We ran r2SCAN+U on NiGa2O4 in Imma and found that its G is 94 GPa and its Young's modulus of elasticity is 245 GPa.
We ran r2SCAN+rVV10 on Ba3Ge2Sb4 in P21/c and found that its G is 20 GPa and its Young's modulus of elasticity is 51 GPa.